Sc2In4O9 (P-3c1) by DFT-r2SCAN => dE_g/dT near 300 K (fixed lattice, r2SCAN phonons) -0.506 meV/K